Simulation summary

Within rev-vdW-DF2, an ordered monolayer of the thiol C11H25NS (R-SH → RS* + H*, R = 11-aminoundecyl, H* on a surface anion) on bare wurtzite ZnO(10-10) (molecules packed at 3.98 per nm², 2 to a cell) is found to have a number of gauche bonds in the tails of 0 per cell, a mean number of bonds to the surface of 1.5 per molecule and a mean bond length from the molecule's S to the surface's Zn of 2.34 Å.

Within rev-vdW-DF2, an ordered monolayer of the alcohol C4H10O (R-OH → RO* + H*, R = butyl, H* on a surface anion) on bare m-ZrO2(-111) surface (molecules packed at 4.51 per nm², 2 to a cell) (remark: protons moved, so the layer isn't quite the equation's product) is found to have a number of gauche bonds in the tails of 0 per cell, a mean number of bonds to the surface of 1 per molecule and a mean bond length from the molecule's O to the surface's Zr of 2.21 Å.

Within rev-vdW-DF2, an ordered monolayer of the aminosilane C22H49NSi (O-H* + R-SiMe2(NMe2) → O-SiMe2R* + HNMe2, R = octadecyl) on Si(111), with one OH on each top Si atom (2.61 molecules per nm², 1 per cell) is found to have a number of gauche bonds in the tails of 0 per cell, a mean number of bonds to the surface of 1 per molecule and a bond length from the molecule's Si to the surface's O of 1.68 Å.

Within rev-vdW-DF2, an ordered monolayer of the carboxylic acid C9H18O2 (R-COOH → RCOO* + ½ H2, R = octyl) on (110) face of bare niobium (molecules packed at 4.34 per nm², 1 to a cell) (remark: a carboxylate has bent over, and binds through its carbon too) is found to have a number of gauche bonds in the tails of 0 per cell, a mean number of bonds to the surface of 9 per molecule, a mean bond length from the molecule's O to the surface's Nb of 2.31 Å and a mean bond length from the molecule's C to the surface's Nb of 2.50 Å.